First-principles data

formula	system	theory	remark	result
aqueous equilibrium [MoO3(OH)]⁻ + C2H5NO2 ⇌ [MoO3(C2H4NO2)(H2O)]⁻	ligand, in any protonation state: glycinate	r²SCAN-D4/SMD//B3LYP-D4 with 12 explicit outer waters	not checked against measurements, and ωB97M-V/SMD's mean absolute error on binding constants is 1.8 log units	log K at 25 °C -0.8
the aqueous equilibrium [MoO4]²⁻ + C9H7NO ⇌ [MoO3(C9H6NO)(OH)]²⁻	ligand, in any protonation state: 8-hydroxyquinolinate	ωB97M-V/SMD//B3LYP-D4 with 12 explicit outer waters	not checked against measurements, and ωB97M-V/SMD's mean absolute error on binding constants is 1.8 log units	log K at 25 °C 0.3; standard Gibbs free energy change for the reaction at 25 °C -1.9 kJ mol⁻¹
the aqueous equilibrium [NbOF4(H2O)]⁻ + HF ⇌ [NbF5(OH)]⁻ + H2O	-	PBE0-D3(BJ)/SMD//B3LYP-D4 with 12 explicit outer waters	not checked against measurements, and ωB97M-V/SMD's mean absolute error on binding constants is 1.8 log units	log K at 25 °C -1.6
exchange reaction HF + [CrOF4(OH)]⁻ ⇌ H2O + [CrOF5]⁻ in aq. solution	-	LC-ωPBE-D3(BJ)/SMD//B3LYP-D4 with no outer waters	not checked against measurements, and ωB97M-V/SMD's mean absolute error on binding constants is 8.1 log units	log K at 25 °C -2.3
exchange reaction H2O2 + [WO(O2)2(OH)(H2O)]⁻ ⇌ H2O + [WO(HO2)(O2)2(H2O)]⁻ in aq. solution	ligand, in any protonation state: peroxide	r²SCAN-D4/SMD//B3LYP-D4 with no outer waters	not checked against measurements, and ωB97M-V/SMD's mean absolute error on binding constants is 8.1 log units; a structure keeps a stray imaginary mode	log K at 25 °C -0.1
the aqueous equilibrium [B(OH)3] + C3H4O4 ⇌ [B(C3H3O4)(OH)2(H2O)]	ligand, in any protonation state: malonate	LC-ωPBE-D3(BJ)/SMD//B3LYP-D4 with no outer waters	not checked against measurements, and ωB97M-V/SMD's mean absolute error on binding constants is 8.1 log units	log K at 25 °C -8.6
formation of [NbOF3(H2O)2] and H2O from [NbOF2(OH)(H2O)2] and HF in aqueous solution	-	ωB97M-V/SMD//B3LYP-D4 with 12 explicit outer waters	not checked against measurements, and ωB97M-V/SMD's mean absolute error on binding constants is 1.8 log units	log K at 25 °C 3.1; standard Gibbs free energy change for the reaction at 25 °C -17.9 kJ mol⁻¹
the aqueous equilibrium [MoOF2(OH)(H2O)2] + HF ⇌ [MoOF3(H2O)2] + H2O	-	PBE0-D3(BJ)/SMD//B3LYP-D4 with no outer waters	not checked against measurements, and ωB97M-V/SMD's mean absolute error on binding constants is 8.1 log units; a structure keeps a stray imaginary mode	log K at 25 °C 6.5
exchange reaction HF + [NbF5(OH)]⁻ ⇌ H2O + [NbF6]⁻ in aq. solution	-	LC-ωPBE-D3(BJ)/SMD//B3LYP-D4 with no outer waters	not checked against measurements, and ωB97M-V/SMD's mean absolute error on binding constants is 8.1 log units	log K at 25 °C 7.3
ligand substitution in water ([VO(O2)(H2O)4]⁺ + H2O2 ⇄ [VO(H2O2)(O2)(H2O)3]⁺ + H2O)	ligand, in any protonation state: peroxide	DLPNO-CCSD(T)/CBS//B3LYP-D4 plus ωB97M-V/SMD solvation with no outer waters	not checked against measurements, and ωB97M-V/SMD's mean absolute error on binding constants is 8.1 log units	log K at 25 °C -5.4
aqueous equilibrium [VOCl(OH)(H2O)3]⁺ + Cl⁻ + H⁺ ⇌ [VOCl2(H2O)3]⁺ + H2O	-	r²SCAN-D4/SMD//B3LYP-D4 with 12 explicit outer waters	not checked against measurements, and ωB97M-V/SMD's mean absolute error on binding constants is 1.8 log units	log K at 25 °C -7.5
formation of [Zr(C2H2O3)(OH)2(H2O)3] and H2O from [Zr(OH)4(H2O)2] and C2H4O3 in aqueous solution	ligand, in any protonation state: glycolate	DLPNO-CCSD(T)/CBS//B3LYP-D4 plus ωB97M-V/SMD solvation with no outer waters	not checked against measurements, and ωB97M-V/SMD's mean absolute error on binding constants is 8.1 log units	log K at 25 °C 6.4